First-principles data

PBE predicts that N5Sc4Y (space group I4/mmm) (+0.5% strain applied along the [001] axis) has a density of states within about 0.2 eV of the Fermi level of 0.023 states/eV per atom, an energy relative to the unstrained cell of 0.304 meV/atom and a uniaxial stress, positive in tension of 1.544 GPa.